orthorhombic Ti12In3Ge (Pmmm) by DFT-r2SCAN => average volume per atom 18 Å³/atom
monoclinic TiNb2Se6 (C2/m) by r2SCAN+rVV10 => D(EF) 0.56 per eV per atom
tetragonal Ca5Si2P (I4/mcm) by DFT-r2SCAN => bulk elastic modulus 46 GPa
NaCdPSe4 (I-4) by r2SCAN+rVV10 shifted to the HSE06 gap => E_onset (direct absorption, α = 1/μm) 3.28 eV, calculated absorption edge offset above Eg 0.31 eV, E_onset (direct absorption, α = 10/μm) 3.69 eV, α at 589 nm (direct transitions only) 0.00 per μm, η_max of an ideal 0.5 μm thick solar cell (direct transitions only) 2.2 %
hexagonal Hf3Co2IrGa3 (P-62m) by DFT-r2SCAN => average volume per atom 16 Å³/atom
tetragonal IrPd2In4 (I4/mmm) by DFT-r2SCAN => plasma frequency 6.00 eV, root-mean-square Fermi velocity 6.91 ×10⁵ m/s, bulk resistivity × electron mean free path 10.4 ×10⁻¹⁶ Ω m², minimum plasma frequency 5.88 eV, ωp,max 6.24 eV, ρλ along the most favorable axis 10.2 ×10⁻¹⁶ Ω m²
Cs3KCd2Cl8 (P-3m1) by r2SCAN+rVV10 => average volume per atom 35 Å³/atom
trigonal LiIrAg2H6 (P-3m1) by DFT-r2SCAN => average volume per atom 12 Å³/atom
monoclinic BaWF5 (C2/c) by r2SCAN+U => rigidity modulus 13.7 GPa, modulus of elasticity 37.8 GPa, Poisson's coefficient ν 0.38, ρ_calc 5.01 g/cm^3, bulk modulus 52.7 GPa, universal anisotropic index 37
cubic Pd4InSb12 (Im-3) by r2SCAN+rVV10 (remark: metallic, and in good metals electrons carry most of the heat) => K/G 3.05, P-wave velocity VP 3.88 km/s, speed of sound (transverse waves) 1.85 km/s, vm 2.08 km/s, Debye temp. 211 K, theoretical minimum κL 0.49 W/(m·K)
monoclinic NaTl2WF6 (C2/m) by r2SCAN+U => shortest W–F distance 2.08 Å, shortest Na–F distance 2.24 Å, shortest Tl–F distance 2.96 Å
orthorhombic Cs2PO3F (Pnma) by r2SCAN + SOC => Eg (r2SCAN+SOC) 5.29 eV